{"compound": "corundum (Al2O3)", "system": "substitutional tantalum impurity at the aluminum site, q = -3, S = 1/2, approximately C1 symmetry", "method": "DD-PBE0 on HSE06 geometries", "remark": "this charge is never the stable one", "total spin population on the Al atoms [electrons]": 0.11, "total spin population on the O atoms [electrons]": 0.23, "total spin population on the Ta atoms [electrons]": 0.66}
{"compound": "Al3Ir", "space_group": "P63/mmc", "system": "unsupported 1.49-nm-thick nanosheet with (11-20) faces, made, number of atomic layers N = 7", "method": "RPBE on rescaled r²SCAN geometries", "electronic density of states at the Fermi energy, N(EF) [states/(eV atom)]": 0.192}
{"compound": "initially clean a-HfO2 carrying 0.8 HF per square nanometre", "system": "recoil ejection of F from the surface, individual trajectory of fluorine recoiling perpendicularly outward from 0.21 Å below the slab's highest atom, initial kinetic energy 7.94 eV, 1 F–Hf bond to the surface, 0 K, 1.19 nm² cell", "method": "r²SCAN molecular dynamics", "remark": "the fragment may still share charge with the slab where its flight was stopped; a learned potential made the glass", "site-projected magnetic moment of the F (atomic spheres) at 6.2 fs [μB]": 0.00, "site-projected magnetic moment of the F (atomic spheres) at 13.25 fs [μB]": 0.00, "site-projected magnetic moment of the F (atomic spheres) at 19.95 fs [μB]": 0.00, "site-projected magnetic moment of the F (atomic spheres) at 28.84 fs [μB]": 0.00, "site-projected magnetic moment of the F (atomic spheres) at 37.84 fs [μB]": 0.00, "site-projected magnetic moment of the F (atomic spheres) at 48.34 fs [μB]": 0.28}
{"compound": "α-As2Te3", "space_group": "C2/m", "system": "substitutional niobium impurity at the arsenic site, 4i lattice site, nearest-neighbour shell of 6 Te atoms, mean separation 2.87 Å", "method": "r²SCAN+rVV10 with HSE06 band edges", "remark": "a further charge may be stable; this method missed its lab check", "highest stable charge q [e]": 2}